Computed values

formula & system & method & remark & result \\
\hline
SiO$_{2}$/Si$_{3}$N$_{4}$ interface & Si atom (bonded to 3 N at 1.75 to 1.79 Å and 1 Si at 2.42 Å; 1.5 Å from the defect's centre; 0.5 Å into the amorphous Si3N4 from the interface) at an O vacancy (charge -1; spin moment 1 μB; 0.3 Å into the amorphous Si3N4 from the interface) in a stack & PBEsol ΔSCF on HSE06 geometries & atoms' shifts narrowly missed their lab check; one small model of the interface; the mean of any spin-split line; the carrier is trapped on other atoms nearby; the frozen core made Si's shifts 12% too large in test molecules & change in the same atom's Si 2p binding energy on introducing the defect -1.09 eV \\
amorphous SiO$_{2}$ terminated with 2.1 OSiMe3 and 2.1 OH per nm² & O atom (in C4H13HfO4; bonded to C and Hf; one of 3 alike) of reacted Hf(OMe)4 (turned into C4H13HfO4 (with H from the slab, on O)), adsorbate coverage of 0.69 per nm² & r2SCAN ΔSCF on r2SCAN+rVV10 geometries & its lab check passed, but had no case like this; one small patch, and a learned potential made the glass; the surface is metastable, as it has a lower form; other products may be lower & binding energy E$_{b}$ of the oxygen 1s level with respect to the vacuum level of the surface without adsorbates (calibrated to one measured line) 535.70 eV; XPS chemical shift of O 1s from the substrate component -1.88 eV; initial-state part of BE(O 1s) − BE(substrate O 1s) -1.39 eV; final-state component of the O 1s CLS (referenced to the substrate line) -0.49 eV \\
cubic BN (F-43m) with Si on 3.12% of the B sites (2.7×10²¹ cm⁻³) & periodic array of neutral dopants, at the undoped r2SCAN lattice, no spin-orbit coupling & HSE06 on r2SCAN geometries & not checked against measurements & shift of the valence band maximum on doping, referenced to the host atomic cores -0.105 eV; unfolded spectral weight of the valence band maximum 99 %; proportion of the VBM wavefunction residing on Si 0.6 %; shift of the conduction band minimum on doping, referenced to the host atomic cores -0.390 eV; Bloch spectral weight of the CB edge 98 %; fraction of the conduction band edge state on silicon 9.4 % \\
hydroxyl-terminated α-Al$_{2}$O$_{3}$(0001) at a bridging OH coverage of 15.3 nm⁻² & O atom (in a molecule with no bond to the surface; bonded to H and C; donating an H bond to O) of intact adsorbed tBuCOOH, adsorbate coverage of 0.73 per nm² & r2SCAN ΔSCF on r2SCAN+rVV10 geometries & not checked against measurements & core-level O 1s binding-energy shift (relative to O bonded to H and C in gaseous tBuCOOH) -2.45 eV; initial-state part of the O 1s shift (relative to O bonded to H and C in gaseous tBuCOOH) -1.06 eV; final-state (screening) part of the O 1s shift (relative to O bonded to H and C in gaseous tBuCOOH) -1.39 eV \\
GeO$_{2}$ with an amorphous structure & one N2 molecule & r2SCAN on r2SCAN+rVV10 geometries & not checked against measurements; a learned potential made the glass; in some cells the top is approximate, as no saddle converged & activation energy for permeation, from the gas phase to the top of the easiest path through the glass (median of 5 cells) 0.92 eV; overall diffusion barrier along the optimal minimum-energy path (MEP) through the glass, referenced to the lowest-energy site (5-cell median) 1.01 eV \\
β-phase Ga$_{2}$O$_{3}$ (010) facet with a hydroxyl layer of 5.8 terminally bound and 5.8 bridge-bonded OH per nm² & surface Ga atom (bonded to 4 O, and to N of the adsorbate; 1.9 Å below the adsorbate-free surface's top heavy atom) beside the adsorbed product of the step OH* + NH3 → NH2* + H2O, adsorbate coverage of 0.73 per nm² & PBEsol ΔSCF on r2SCAN+rVV10 geometries & its lab check passed, but had no case like this; the product may have lower forms & XPS chemical shift of Ga 2p3/2 from the substrate component 0.05 eV \\
amorphous ternary oxide containing indium and zinc in a mole ratio of 1 to 1 & 11 non-hydroxyl O atoms (those within 4 Å of the defect) at interstitial H (charge -1; as a hydroxyl; nearest metals Zn at 2.5 Å, Zn at 2.5 Å, In at 2.6 Å, In at 2.9 Å and In at 3.1 Å) & DFT (r2SCAN) & not checked against measurements; a learned potential made the glass; it may ionize in a larger cell; metals trap two of the electrons, and in HSE06 such forms are almost never as stable as charge +1; includes a lasting rearrangement of the glass; without the cell's charged background, about 0.2 eV higher per unit of positive charge & mean initial-state ΔE$_{B}$(O 1s) relative to the same atoms with no defect 0.00 eV \\
hydroxylated m-HfO$_{2}$($\bar{1}$11) with 2.3 terminal and 2.3 bridging OH groups per nm² & reaction O-H* + Ta(NMe2)5 → O-Ta(NMe2)4* + HNMe2 (first ligand exchange), 1.31 nm² surface cell & rev-vdW-DF2//r2SCAN+rVV10 & r2SCAN+rVV10 missed its lab check on barriers; a barrierless path may exist; the path ends above the lowest product, and the step's own rise may be far lower & overall reaction barrier, maximum energy rise from any state to a subsequent state, including product desorption 0.74 eV \\
aqueous cleavage of the Si-O bond of Si(OH)3-OPO(OH)2 (a cluster model of phosphosilicate glass) by HO2⁻ (keeping its O-O bond) & 1 M etchant, 3 more waters treated explicitly, associative channel & PBE0-D3(BJ)/SMD//B3LYP-D4 & this method missed its lab check & Gibbs free energy of the reactant complex relative to the separated reactants at 25 °C -98.5 kJ/mol; G(TS1) − ΣG(isolated reactants) at 25 °C (Si–O bond formation and 2 H transfers) -33.0 kJ/mol; ΔG of the adduct intermediate with respect to the separate reactants at 25 °C -50.6 kJ/mol; Gibbs energy of the Si–O cleavage transition state (TS2) at 25 °C measured from the reactants at infinite separation -39.0 kJ/mol; Gibbs free energy of the product complex relative to the separated reactants at 25 °C -77.0 kJ/mol \\
reaction [Sr(C$_{6}$H$_{5}$O$_{2}$)(H$_{2}$O)$_{7}$]⁺ ⇌ [Sr(C$_{6}$H$_{4}$O$_{2}$)(H$_{2}$O)$_{6}$] + H$_{2}$O + H⁺ in aqueous solution & ligand, in any protonation state: catecholate & r2SCAN-D4/SMD//B3LYP-D4 with 12 explicit outer waters & the same calculation in ωB97M-V/SMD missed its lab check; the method's mean absolute error on like measurements is 2.6 log units & pKa (25 °C) 4.3 \\
bilayer of GaSe-type GaInS2 (S-Ga-In-S from the bottom) on SnSe2 midway between AbC AccA and AbC BaaB stacking & stacking listed bottom to top, anions in uppercase, layers strained to a common in-plane lattice constant & HSE06-D3(BJ) on r2SCAN+rVV10 geometries & not checked against measurements & Δφ (electrostatic potential in vacuum, above minus below) -349.9 mV \\
bare AlN(10$\bar{1}$0) surface & surface N atom (bonded to 4 Al; 0.1 Å below the adsorbate-free surface's top heavy atom) beside reacted TaCl5 (split into Cl4Ta (on Al and N) and Cl (on Al)), adsorbate coverage of 1.08 per nm² & PBEsol ΔSCF on r2SCAN+rVV10 geometries & its lab check passed, but had no case like this; other products may be lower & binding energy E$_{b}$ of the nitrogen 1s level with respect to the vacuum level of the surface without adsorbates (calibrated to one measured line) 401.23 eV; XPS chemical shift of N 1s from the substrate component -0.13 eV \\